DFT results

We ran DFT (r2SCAN) on the (11-20) surface of Zr3O (space group P6322) (11.2 Å film) and found that its work function is 3.33 eV.